Computed values

r2SCAN+rVV10 predicts that TiCl₄ on clean monoclinic HfO₂(1̄11) (molecular adsorbate, areal density 0.76 nm⁻²) (remark: not checked against measurements) has an E_ads (negative for stable adsorption) of -3.10 eV.
r2SCAN+rVV10 predicts that InCp adsorbed on α-cristobalite SiO2(101) with 4.9 single silanols per nm² (coverage 0.61 per nm², intact) (remark: this method missed its lab check) has an E_ads (negative for stable adsorption) of -0.64 eV.
rev-vdW-DF2//r2SCAN+rVV10 predicts that MoO₂Cl₂ adsorbed on silicon (100)-(2×1) terminated with one H per dimer atom (molecular adsorbate, areal density 0.85 nm⁻²) (remark: not checked against measurements; at best metastable, as a reacted form is lower in r2SCAN+rVV10) has an E_ads (negative for stable adsorption) of -0.39 eV.
optB88-vdW//rev-vdW-DF2 gives Ni(Me-amd)2 adsorbed on Al/Ni-terminated NiAl(110) (Me-amd: N,N'-dimethylacetamidinate) (remark: the same calculation in rev-vdW-DF2 missed its lab check) an adsorption energy (negative values indicate binding) of -3.51 eV and a formation energy relative to Ni(s), CH₄(g), NH₃(g) and H₂(g) of 6.70 eV.
r2SCAN+rVV10//rev-vdW-DF2 gives cyclo[CH(SiCl3)CHCHCHCH] adsorbed on Si-terminated TiSi(210) (axes b < c < a) (remark: the same calculation in rev-vdW-DF2 missed its lab check) an adsorption energy (negative values indicate binding) of -1.03 eV and a formation energy ΔEf with respect to gaseous HCl, SiH₄, CH₄ and H₂ of 3.05 eV.
RPBE-D3//r2SCAN+rVV10 gives EtSH adsorbed on fluorinated monoclinic ZrO2(-111), with 18.0 F per nm² (molecular adsorbate, areal density 0.75 nm⁻²) (remark: not checked against measurements; the surface is metastable, as it has a lower form; a bond of the surface opens) an E_ads (negative for stable adsorption) of -0.67 eV.
optB88-vdW//rev-vdW-DF2 gives surface-bound MoOBr₄ on (001)-oriented, Mo/N-terminated beta-phase Mo₂N (remark: the same calculation in rev-vdW-DF2 missed its lab check) an adsorption energy (negative values indicate binding) of -6.47 eV and a formation energy relative to Mo(s), HBr(g), H₂O(g) and H₂(g) of -7.89 eV.
optB88-vdW//rev-vdW-DF2 gives CO on Rh(111) in the presence of 4.0 nm⁻² of preadsorbed CO (surface cell area 1.01 nm²) (remark: the same calculation in rev-vdW-DF2 missed its lab check on clean surfaces) an adsorption energy (negative values indicate binding) of -1.88 eV and a change in adsorption energy relative to the clean surface (positive = weaker binding) of 0.12 eV.
RPBE//rev-vdW-DF2 gives the CH₃N(CH₃)CH₂CHCH₂ adsorbate on the Ni/Si-terminated NiSi(111) facet (remark: the same calculation in rev-vdW-DF2 missed its lab check) an adsorption energy (negative values indicate binding) of -0.87 eV and a formation energy relative to CH₄(g), NH₃(g) and H₂(g) of 5.29 eV.
optB88-vdW//rev-vdW-DF2 gives ring-closed CH₂CH₂CH₂CHCH adsorbed on the silicon-terminated (111) face of CoSi₂ (remark: the same calculation in rev-vdW-DF2 missed its lab check) an adsorption energy (negative values indicate binding) of -0.75 eV and an E_f (vs. CH₄(g), H₂(g)) of 4.05 eV.
r2SCAN+rVV10 predicts that SiCl4 adsorbed on fluorinated MgO(111), with 13.1 bridging F per nm² (molecular adsorbate, areal density 1.09 nm⁻²) (remark: not checked against measurements) has an E_ads (negative for stable adsorption) of -0.34 eV.
vdW-DF2 gives GaMe3 adsorbed on W(110), with half a layer of O in threefold hollows (2×1) (molecular adsorbate, areal density 0.88 nm⁻²) (remark: not checked against measurements; at best metastable, as a reacted form is lower in r2SCAN+rVV10) an E_ads (negative for stable adsorption) of -0.62 eV.
rev-vdW-DF2//r2SCAN+rVV10 gives atomic Cl adsorbed on bare bixbyite In2O3(111) (adsorbate loading of 0.56 per nm²) (remark: not checked against measurements) an E_ads (negative for stable adsorption) of -1.84 eV and an adsorption energy using one-half the total energy of free Cl₂ as the zero of -0.43 eV.
rev-vdW-DF2 predicts that N₂H₄ on the (0001) surface of ruthenium precovered with 9.8 NH species per nm² (surface cell area 1.02 nm²) (remark: this method missed its lab check on clean surfaces; the layer rearranges into a higher form than its reference, and a lower one may exist) has an adsorption energy (negative values indicate binding) of -0.74 eV and a change in adsorption energy relative to the clean surface (positive = weaker binding) of 1.00 eV.
ωB97M-V//r2SCAN+rVV10 predicts that H₂O on beta-Si₃N₄ (0001) having 6.0 NH₂/nm² plus 6.0 NH/nm² (molecular adsorbate, areal density 0.67 nm⁻²) (remark: not checked against measurements) has an E_ads (negative for stable adsorption) of -0.50 eV.
RPBE-D3//r2SCAN+rVV10 gives ZnMe2 adsorbed on Si0.5Ge0.5(100)-(2×1), with one H on each dimer atom (coverage 0.82 per nm², intact) (remark: not checked against measurements; one random arrangement of the alloy; at best metastable, as a reacted form is lower in r2SCAN+rVV10) an E_ads (negative for stable adsorption) of -0.42 eV.